1. face-centered cubic Pt(111)/monoclinic Bi2O3(010) interface: r²SCAN+rVV10 (remark: this method failed a lab check: work of separation) work of separation 1.03 J/m²
2. trigonal Ag2F(10-10)/cubic ZnSe(100) interface, coincidence cell 2: r²SCAN+rVV10 (remark: this method failed a lab check: work of separation) work of separation 1.26 J/m²
3. monoclinic HfTaSe4 (C2/m): r²SCAN+rVV10 mean atomic volume 23.5 Å³ per atom
4. cubic CsH(111)/orthorhombic Ag3PSe4(010) stack: r²SCAN+rVV10 with HSE06 band edges valence band offset of CsH with respect to Ag3PSe4 1.25 eV, conduction band offset of CsH with respect to Ag3PSe4 3.15 eV
5. Li(110) on C-ended Ti3AlC(001) (antiperovskite structure): r²SCAN+rVV10 work of separation 1.95 J/m², adhesion energy Wad (capped at twice the metal's surface energy) 1.10 J/m², contact angle (CA) 0 degrees, interfacial distance 2.05 angstrom
6. Fm-3m Pt(111) on Pmn21 Cu2HgSiS4(010): r²SCAN+rVV10 shortest nearest-neighbour distance across the interface 2.29 angstrom, interface dipole 0.678 eV
7. hexagonal Zr(10-10)/columbite-type CaNb2O6(110) Schottky contact: r²SCAN+rVV10 with HSE06 band edges (remark: this method failed a lab check: a barrier's change between two metals on one substrate) n-type Schottky barrier height 0.525 eV, p-type Schottky barrier height 4.76 eV
8. Fm-3m NbN(100) on Pnma GeS(100): r²SCAN+rVV10 shortest nearest-neighbour distance across the interface 2.76 angstrom, interface dipole -0.641 eV
9. body-centered cubic Ta(110)/orthorhombic LaOS(110) Schottky contact: r²SCAN+rVV10 with HSE06 band edges (remark: this method failed a lab check: a barrier's change between two metals on one substrate) n-type Schottky barrier height 0.880 eV, p-type Schottky barrier height 1.63 eV
10. P213 RuSi(110) on P42/mnm SnO2(110), fit 4: r²SCAN+rVV10 work of separation 1.78 J/m², shortest nearest-neighbour distance across the interface 1.72 angstrom, interface dipole -0.786 eV
11. antifluorite Na2O(111)/distorted antiperovskite Ca3AsN(110) interface: r²SCAN+rVV10 work of separation 0.926 J/m², shortest nearest-neighbour distance across the interface 2.17 angstrom, interface dipole -0.743 eV
12. hexagonal CdS(10-10)/rhombohedral CdCN2(01-12) stack: r²SCAN+rVV10 with HSE06 band edges valence band offset of CdS with respect to CdCN2 -0.265 eV, conduction band offset of CdS with respect to CdCN2 -1.67 eV